First-principles data

## In(SeO3)F [No. 2]
DFT-r2SCAN results
rms displacement along one axis at 0 K (In): 0.035 Å
rms displacement along one axis at 0 K (Se): 0.040 Å
rms displacement along one axis at 0 K (O): 0.064 Å
rms displacement along one axis at 0 K (F): 0.070 Å